First-principles data

With rVV10, we obtain for Ta2Se (P4/nmm) (-2% biaxial strain in the (001) plane) an electronic DOS in a window of about ±0.2 eV centered on the Fermi energy of 0.762 states/eV per atom and an average in-plane stress (tensile positive) of -5.744 GPa.